DFT results

formula, case, method, remark, result
CH3O adsorbed on Mo(321) precovered with 3.6 N(CH3)2 per nm², 1.11 nm² cell, rev-vdW-DF2, -, net adsorbate charge (Bader partitioning of the electron density) -0.64 e; adsorption-induced work function change -0.04 eV; highest adsorbate normal-mode frequency (harmonic approximation) 2954 cm-1
Br adatom on Si-terminated Mo3Si(110) at an Si precoverage of 11.8 nm⁻², 1.35 nm² cell, rev-vdW-DF2, the surface itself rearranges, net adsorbate charge (Bader partitioning of the electron density) -0.63 e; adsorption-induced work function change 0.21 eV; highest adsorbate normal-mode frequency (harmonic approximation) 189 cm-1
HCO on Cp-precovered Rh(111) (1.3 Cp/nm²), 1.57 nm² cell, rev-vdW-DF2, -, net adsorbate charge (Bader partitioning of the electron density) -0.45 e; adsorption-induced work function change 0.02 eV; highest adsorbate normal-mode frequency (harmonic approximation) 2853 cm-1
CHCCHCC/Ir(100) adsorption system, -, rev-vdW-DF2, -, net adsorbate charge (Bader partitioning of the electron density) -0.82 e; change in work function due to adsorption of one adsorbate per 1.19 nm² -0.58 eV; highest adsorbate normal-mode frequency (harmonic approximation) 3037 cm-1
RuH2(PF3)4 adsorbed on the C2H5-precovered Al-terminated RuAl(100) surface (4.3 C2H5/nm²), 1.61 nm² cell, rev-vdW-DF2, "an adsorbed state may be short-lived; only a state on top of the layer, and a chemisorbed one may have been missed", net adsorbate charge (Bader partitioning of the electron density) -0.04 e; adsorption-induced work function change 0.04 eV; highest adsorbate normal-mode frequency (harmonic approximation) 1924 cm-1
SiHCl3 adsorbed on the N(CH3)2-precovered Si-terminated NbSi2(10-12) surface (3.9 N(CH3)2/nm²), 1.53 nm² cell, rev-vdW-DF2, -, net adsorbate charge (Bader partitioning of the electron density) 0.00 e; adsorption-induced work function change 0.21 eV; highest adsorbate normal-mode frequency (harmonic approximation) 2219 cm-1
Al(CH3)2Cl adsorbed on the CH3CH(CH3)O-precovered Al-terminated Al3Ti(110) surface (3.6 CH3CH(CH3)O/nm²), 1.4 nm² cell, rev-vdW-DF2, "the layer rearranges into a higher form than its reference, and a lower one may exist; an adsorbed state may be short-lived", net adsorbate charge (Bader partitioning of the electron density) -0.05 e; adsorption-induced work function change 0.42 eV; highest adsorbate normal-mode frequency (harmonic approximation) 3001 cm-1
Ti(CH3)Cl3 adsorbed on Al-terminated γ-TiAl(110) precovered with 6.6 C2H5 per nm², 1.37 nm² cell, rev-vdW-DF2, the surface itself rearranges; an adsorbed state may be short-lived; may include a further rebuilding of the surface, net adsorbate charge (Bader partitioning of the electron density) -0.09 e; adsorption-induced work function change 0.40 eV; highest adsorbate normal-mode frequency (harmonic approximation) 3012 cm-1